Calculated properties

ScAgCuIn (space group F-43m)
functional: DFT (r2SCAN)
electronic density of states near the Fermi level (within about 0.2 eV): 0.361 states/eV per atom
⟨v_F⟩: 6.274 10⁵ m/s

cesium osmium fluoride (CsOsF6) (space group R-3)
functional: vdW-DF-cx
remark: doubtful
conduction-band effective mass: 6.33 m₀

YSF (space group P-6m2), lattice parameters set to YSeF values
functional: DFT (LDA)
theoretical smallest valence-to-conduction band gap at the same k-point: 1.678 eV

Co-Ni-Ga compound CoNi2Ga (space group P4/mmm)
functional: DFT (r2SCAN)
crystal density: 9.018 g/cm^3
average distance from each atom to its closest neighbor: 2.506 Å
unit-cell edge length a: 3.609 Å
cell length c: 3.478 Å
mean distance between the cobalt site and the 12 closest atoms: 2.521 Å

ordered Cd0.2Hg0.6Zn0.2Se (space group Imm2), P = 4 GPa
functional: DFT (r2SCAN)
unit-cell edge length a: 4.179 Å
cell length b: 4.179 Å
cell length c: 29.98 Å
crystal density: 7.450 g/cm^3
average distance from each atom to its closest neighbor: 2.553 Å
minimum first-shell distance around Cd: 2.591 Å

HfZrRh2Sb2 (space group R3m)
functional: DFT (r2SCAN)
hole conductivity effective mass (directional harmonic mean): 0.375 m₀

hafnium tantalum niobium carbide (HfTaNbC3) (space group I4mm)
functional: DFT (r2SCAN)
intrinsic resistivity at 300 K: 27.4 micro-ohm cm

MgSr2Sb2 (space group P-3m1)
functional: PET-OMAD-S (machine-learned potential)
formation energy per atom: -0.71 eV atom⁻¹

Ir-Pt compound IrPt (space group Pm-3m)
functional: vdW-DF2
remark: without LO-TO splitting
highest Γ-point phonon frequency: 111 cm-1

indium gallium aluminum arsenide (In3Ga2AlAs6) (space group Pmm2)
functional: PET-OMat-S (machine-learned potential)
bulk modulus B: 54 GPa

SiBiSe3 (space group P-31m)
functional: DFT (LDA)
theoretical smallest valence-to-conduction band gap at the same k-point: 0.733 eV

hafnium molybdenum nickel silicide (HfMoNiSi2) (space group I-4m2)
functional: GAM
electronic density of states near the Fermi level (within about 0.2 eV): 0.630 states/eV per atom

In2Al2N3P (space group Pmm2)
functional: r2SCAN+rVV10+SOC
atomic volume: 14.8 Å3/atom

CdIn4Sb4S (space group R3m)
functional: DFT (LDA)
remark: doubtful: it includes the strain energy of another functional's geometry
formation energy per atom: -0.15 eV atom⁻¹

CsMg4Sb3 (space group P4/mmm)
functional: vdW-DF3-opt1
formation energy per atom: -0.55 eV atom⁻¹

Ga3SbN3As (space group P3m1)
functional: AM05
electronic density of states near the Fermi level (within about 0.2 eV): 0.231 states/eV per atom